First-principles data

We ran r2SCAN meta-GGA on P on N's site in wurtzite AlN (P63mc) (charge +4, atom: Al with 4 N at 1.83 to 2.01 Å, 2 Al at 2.55 to 2.56 Å and 1 P at 2.57 Å, 2.6 Å from the defect) (remark: metastable, as the same atoms form a lower defect) and found that its net Bader charge on Al in the ground state is 2.40 e and its shift in the QTAIM atomic charge of Al from its value in the defect-free crystal is 0.00 e.

When the reaction 0.1071 Mo5Si3(s) + SiH3Cl(g) → 0.5357 MoSi2(s) + 1/4 SiCl4(g) + 3/2 H2(g) is calculated with r²SCAN+rVV10//rev-vdW-DF2 (remark: not checked against measurements), the ΔE_rxn (electronic) is -0.62 eV, the free energy change of the reaction at 200 °C, 1 bar of each gas is -0.92 eV, the free energy change of the reaction at 300 °C, 1 bar of each gas is -0.98 eV and the free energy change of the reaction at 400 °C, 1 bar of each gas is -1.04 eV.

When a free-standing 1.01 nm diameter [0001] nanowire of NbSi2 (No. 180) (36-atom Nb12Si24 repeat unit) is calculated with PBEsol on rescaled r²SCAN geometries (remark: this method missed its lab check on elements' work functions; partly reconstructed from the ideal cut), the WF is 4.18 eV.

When polar orthorhombic (Pca21) Hf0.25Zr0.75O2 with Gd on 6.25% of the cation sites and compensating vacancies on 1.56% of the O sites (stress-free, one quasi-random Zr23Hf7Gd2O63 cell) is calculated with r²SCAN+rVV10, the density is 7.097 g/cc and the effective polar-mode frequency is 299 cm-1.

We ran r²SCAN+rVV10 on rescaled PBEsol geometries on the step along [001] on the (110) surface of Cu (Fm-3m) (unreconstructed, one layer high) (remark: not checked against measurements; not resolved from the numerical error) and found that its step-step interaction coefficient A (energy per unit length A/w², terrace width w) is 15 meV Å.

When a bilayer of GaSe-type Ga2SSe (Se-Ga-Ga-S from the bottom) on HfS2 sliding from AbC AbbA to AbC BccB stacking (stacking order: bottom → top, anions: uppercase, in-plane lattices: strained to match) is calculated with DFT-LDA (remark: not checked against measurements), the peak interlayer shear stress (out of AbC AbbA stacking) is 418 MPa.

When a Hg dopant on a Ga site (HgGa) in GaP (total magnetization (μB): 1 for q = 0, 0 for q = -1) is calculated with HISS (remark: from an extrapolated curve; such barriers missed their lab check, and real ones can be far lower), the hole capture barrier E_b (classical, CCD, initial charge state q = -1) is 0.03 eV and the Marcus-theory energy barrier to hole capture, initial charge -1 is 0.01 eV.

We ran r²SCAN+rVV10 on the reaction GeH3SiH3(g) + H* → SiH3* + GeH4(g) (exchange with a surface group; the molecule's Si atom gives one of its own H atoms to the leaving group, and takes the surface's) at a surface Si atom on H-passivated Si(001)-2×1 (computational cell spanning 2.36 nm^2) and found that its ZPVE correction to ΔE‡ referenced to the adsorbed reactants is -0.06 eV, its zero-point energy of the transition state relative to that of the isolated reactants is -0.04 eV, its ZPE correction to the pre-reaction adsorption energy is 0.02 eV and its ZPE correction to the reaction energy from separated reactants to separated products is -0.02 eV.

We ran r²SCAN+rVV10//rev-vdW-DF2 on CH3O adsorbed on Ru(0001) precovered with 0.6 cymene per nm² (1.59 nm² cell, cymene: p-cymene) (remark: the same calculation in rev-vdW-DF2 missed its lab check on clean surfaces) and found that its formation energy (gas-phase references: CH4, H2O, H2) is 0.40 eV.

When the reaction In(CH3)3(g) → In(CH3)2* + CH3* (dissociative adsorption; the two halves go to the two atoms of one dimer) at whichever two nearby dimer atoms give the lowest path (bare Ge and bare Ge) on clean Ge(001) 2×1 (2.56 nm² simulation cell) is calculated with HSE06-D3(BJ)//r²SCAN+rVV10 (remark: not checked against measurements), the energy of the product relative to the separated reactants is -2.57 eV and the E(product, best site found) − E(separated reactants) is -2.52 eV.

We ran r2SCAN meta-GGA on a Ga atom (bonded to 4 O; 3.86 Å from the defect) at an O vacancy holding one H (charge +1; as H on metal; the missing O was bonded to 1 In, 1 Ga and 1 Zn; nearest metals Ga at 1.7 Å, In at 2.3 Å, Zn at 2.4 Å, In at 3.3 Å and Zn at 3.3 Å) in a-InGaZnO (In:Ga:Zn = 2:1:2) (remark: not checked against measurements; a learned potential made the glass; without the cell's charged background, about 0.2 eV higher per unit of positive charge; with the core hole its sign may differ) and found that its initial-state contribution to the Ga 1s binding energy shift from the average over Ga atoms in the defect-free film is -0.11 eV and its initial-state gallium 1s core-electron binding energy minus that of the same atom without the defect is -0.06 eV.

When Y on Sn's site in rutile SnO2 (P42/mnm) (charge +1, spin 1, about C2v symmetry, nucleus: Sn with 6 O at 2.04 to 2.09 Å, 3.66 Å from the atom with the most spin, mean of 4 alike) is calculated with DD-PBE0 on HSE06 geometries, the net spin within the atom's Voronoi cell is 0.000 electrons.

We ran PBEsol on HSE06 geometries on a Fe dopant on a Si site (FeSi) in 3C-SiC (3C polytype, charge +2, spin 1, about Td symmetry, nucleus: Si with 4 C at 1.88 to 1.89 Å, 4.37 Å from the atom with the most spin, mean of 6 alike) (remark: may be spin-contaminated) and found that its net spin within the atom's Voronoi cell is 0.000 electrons.

We ran HSE06 hybrid DFT on V_O defect in the interface region of a-La2O3 on a-HfO2 (interface 2, depth 1.5 Å into a-La2O3, CN(Hf) = 1, CN(La) = 2) (remark: one site in one model; the glass itself may hold the carrier; this method missed its lab check; includes rebonding) and found that its unrelaxed trap level (+1 → 0, initial-state geometry) above the valence band top of amorphous La2O3 is 4.88 eV, its ionic relaxation energy in charge state 0 after a vertical transition from charge state +1 is 0.89 eV, its unrelaxed trap level (0 → +1, initial-state geometry) above the valence band top of amorphous La2O3 is 2.97 eV, its ionic relaxation energy in charge state +1 after a vertical transition from charge state 0 is 1.02 eV and its total mass-weighted displacement, +1/0 is 12.3 amu^½ Å.

When the gas-phase dissociation ReOF4 → ReOF3 + F is calculated with CCSD(T)//ωB97X-D3(BJ) (remark: not checked against measurements; some of this molecule's thresholds have a large triples correction), the D_0 is 4.68 eV.

When Li on Zn's site in ZnInGaO4 (R3m) (ordered model, charge -1) is calculated with HSE06 (partly with r²SCAN force constants) + T-matrix (remark: not checked against measurements; the defect's scattering is probably a little low; a charged defect's resonance can depend on the cell's size; the real, disordered material conducts heat much less well), the lowest resonant phonon-scattering frequency, sharp or broad, from the scattering phase shifts is 4.9 THz.

When interstitial O near the Al2O3/GaN(0001) interface (2.2 Å into the GaN from interface 1, the Ga face, (0001), of GaN against Al2O3, bonded to 4 Ga at charge +2, bonded to 3 Ga at charge -2) is calculated with HSE06 hybrid DFT (remark: one site in one model; includes a wider rearrangement of the stack; the defect moves or rebonds away from this site; its depth differs with its charge; this method missed its lab check), the ε(+2/+1) − E_VBM, GaN is 0.97 eV, the distance below the GaN CBM of the Fermi level at which charge states +2 and +1 have equal formation energy is 2.24 eV, the thermodynamic transition level ε(+2/+1) relative to the valence band maximum of amorphous Al2O3 is 1.37 eV, the trap level (+2/+1) below E_C of a-Al2O3 is 4.07 eV, the ε(+1/0) − E_VBM, GaN is 1.88 eV and the distance below the GaN CBM of the Fermi level at which charge states +1 and 0 have equal formation energy is 1.33 eV.

When a Ga atom (bonded to 4 O; to 5 O without the defect; 2.07 Å from the defect) at an O vacancy holding one H (charge +1; as H on metal; the missing O was bonded to 3 Ga; nearest metals Ga at 1.9 Å, Ga at 2.1 Å, Ga at 2.1 Å, Ga at 3.0 Å and Ga at 3.2 Å) in amorphous-phase Ga2O3 is calculated with HSE06 on r²SCAN geometries (remark: such values missed their lab check; a learned potential made the glass), the NQCC C_Q for Ga-71 is -24.9 MHz.

When the reaction Al(CH3CH(CH2)CH3)* → Al* + CH3CH(CH2)CH3* on Al/Cu-terminated θ-CuAl2(101) is calculated with RPBE//rev-vdW-DF2 (remark: this method puts whole depositions too far uphill), the reaction energy for separately adsorbed reactants and products is 0.20 eV.

We ran ωB97M-V/C-PCM//B3LYP-D4 on the hydrolysis of the Si–F bond of Si(OH)3-F in water (no extra explicit H2O, [etchant] = 1 M, associative mechanism) (remark: this method missed its lab check) and found that its activation free energy at 25 °C (largest rise from the reactants or any earlier minimum) is 132.6 kJ mol⁻¹ and its log10(k_Eyring/s⁻¹) per bond at 25 °C in pure water is -10.4.

We ran rev-vdW-DF2 on the reaction Rh(C2H4)2(Cp)* → Rh(C2H4)2* + (Cp)* on Rh(111) precovered with 1.9 (Cp) per nm² (1.57 nm² cell) (remark: this method missed its lab check on clean surfaces' barriers; any barrier to entering the layer is left out; only an estimate, as no saddle converged) and found that its energy of the activated complex relative to the reactant in the gas phase is -0.18 eV.

When an extra O atom in amorphous Ru70Ta30 (in one cell, at the most stable site, with nearby atoms Ta 2.02, Ta 2.07, Ta 2.09, Ru 2.27 Å away, without zero-point energy) is calculated with r2SCAN meta-GGA (remark: not checked against measurements; the glass itself settled at a site, which makes this unsure; a most stable site has a host atom moved to another place, and a lower one may have been missed; a learned potential made the glass), the ΔE_sol per atom from triplet O2(g) at the lowest-energy site is -2.62 eV.

When a Si dangling bond (backed by two Si and one O) with added NH2 near the interface of SiO2 on Si0.75Ge0.25(001) strained to Si (0.8 Å deep in Si0.75Ge0.25, measured from interface 2) is calculated with HSE06 hybrid DFT (remark: one site in one model; shallow levels aren't counted; a lower structure may be missing; its depth differs with its charge), the stable charge from the valence band maximum to the conduction band minimum of Si0.75Ge0.25 is 0.00 e.

When a vacancy–Ga defect pair (VO–GaZr) in monoclinic ZrO2 (charge 0, spin 1/2, on the O site with 3 Zr at a mean 2.09 Å, about C1 symmetry, nucleus: O with 4 Zr at 2.11 to 2.28 Å, 4.97 Å from the atom with the most spin) is calculated with r²SCAN on HSE06 geometries (remark: this charge is never the stable one; in a test radical the isotropic part was over 25% off the all-electron value), the isotropic part of the ¹⁷O hyperfine tensor is -6.79 MHz and the ¹⁷O anisotropic HFCC A_aniso (A∥ = A_iso + 2A_aniso) is -1.12 MHz.

We ran HSE06 on r²SCAN geometries on an O atom (bonded to 1 In and 2 Zn; 3.08 Å from the defect) at an O vacancy holding one H (charge +1; as H on metal; the missing O was bonded to 1 In and 3 Zn; nearest metals In at 1.8 Å, Zn at 2.1 Å, Zn at 2.3 Å, Zn at 3.1 Å and Zn at 3.3 Å) in amorphous In-Zn mixed oxide with a molar In-to-Zn ratio of 1:1 (remark: such values missed their lab check; a learned potential made the glass; includes a lasting rearrangement of the glass) and found that its NQCC C_Q for ¹⁷O is 2.90 MHz.

When F trapped at a vacancy of V in VC (Fm-3m) (F next to 5 V and 10 C, host C displaced off the lattice sites, including the vacancy's formation, F taken from HF with release of H2, removed V referred to the pure element) is calculated with r²SCAN+rVV10 on rescaled r²SCAN geometries (remark: not checked against measurements; run without spin, though r2SCAN would give the crystal moments), the energy of solution ΔE_sol (ZPE not included) is 3.83 eV and the dissolution energy with r2SCAN zero-point correction is 3.77 eV.

When C on O's site next to interstitial Cu in alpha-quartz SiO2 (P3221) (net spin 1 μB at charge -2 and 0 μB at charge -3, in a metastable form at charge -2) is calculated with DD-r²SCAN (remark: one charge is never the lowest (negative U); an unsure charge correction; such values missed their lab check), the E_em for electron capture at q = -2 (vertical, if radiative) is 1.63 eV, the vertical optical ionization energy, electron to the conduction band, initial charge state -3 is 4.17 eV, the vertical emission energy for radiative hole capture at charge state -3 is 6.41 eV and the vertical valence-band-to-defect transition energy, initial charge -2 is 8.95 eV.

We ran r²SCAN+rVV10 on TaF5 adsorbed on TiN(111), with a full layer of NH in the places of the next N (coverage 1.08 per nm², intact) (remark: an idealized termination) and found that its surface deformation energy is 1.19 eV, its adsorbate deformation energy is 1.25 eV, its adsorbate-surface interaction energy E_int at the adsorbed geometry is -3.83 eV, its adsorption energy contribution from nonlocal vdW correlation is -0.40 eV, its change in zero-point energy upon adsorption is 0.01 eV and its ω_max of the adsorbate (harmonic) is 691 cm-1.

When an In atom (bonded to 5 O at 2.10 to 2.18 Å) in amorphous In-Ga-Zn oxide (In:Ga:Zn = 4:1:1) (defect-free, quenched sample 5) is calculated with HSE06 on r²SCAN geometries (remark: such values missed their lab check, which had only other elements; a learned potential made the glass), the ¹¹⁵In nuclear quadrupole coupling constant (C_Q) is -173 MHz.

When a surface W atom (bonded to H and 10 W; level with the adsorbate-free surface's top heavy atom; one of 7 alike) beside the adsorbed product of the step SiH2* → SiH* + H* (earlier: SiH4 dissociates at its bond to H, then the fragment gives H to the face) on bare W(110) surface (surface coverage 0.88 nm⁻²) is calculated with r²SCAN+rVV10 (remark: the product may have lower forms), the tungsten–hydrogen bond length is 2.05 Å, the shortest W–W bond length is 2.68 Å and the maximum W–W bond length is 3.16 Å.

We ran r2SCAN meta-GGA on Cl migration by the interstitial mechanism in PtAl2 (Fm-3m) (at rest Cl takes a site of Pt and pushes that atom out, at the highest saddle for diffusion in three dimensions, Cl next to 2 Al and 2 Pt, host Al displaced off the lattice sites) (remark: rough, from a coarse k-mesh) and found that its V_rel is 24.0 Å³.

We ran detailed balance with unit sticking on rev-vdW-DF2 on AlHCl2 adsorbed on Al-terminated NiAl(100) (remark: this method missed its lab check on binding energies) and found that its log10 of the rate constant for desorption in s⁻¹ at 200 °C is -9.8, its log10 of the rate constant for desorption in s⁻¹ at 300 °C is -5.2 and its log10 of the rate constant for desorption in s⁻¹ at 400 °C is -2.0.